{"formula": "TiNb6V", "sg": "Cmmm", "xc": "r²SCAN", "absorption cross section per unit volume of a small sphere in water from 400 to 700 nm [μm²/μm³]": 14, "absorption cross section per unit volume of a small sphere in water from 700 to 1350 nm [μm²/μm³]": 3.9}
{"formula": "AgS2", "sg": "P2/c", "xc": "r²SCAN", "absorption cross section per unit volume of a small sphere in water from 400 to 700 nm [μm²/μm³]": 17, "absorption cross section per unit volume of a small sphere in water from 700 to 1350 nm [μm²/μm³]": 11}
{"formula": "MnIrO4", "sg": "Cmmm", "xc": "r2SCAN+U", "absorption cross section per unit volume of a small sphere in water from 400 to 700 nm [μm²/μm³]": 15, "absorption cross section per unit volume of a small sphere in water from 700 to 1350 nm [μm²/μm³]": 5.9}
{"formula": "NiIrCu2", "sg": "C2/m", "xc": "r²SCAN", "absorption cross section per unit volume of a small sphere in water from 400 to 700 nm [μm²/μm³]": 14, "absorption cross section per unit volume of a small sphere in water from 700 to 1350 nm [μm²/μm³]": 3.2}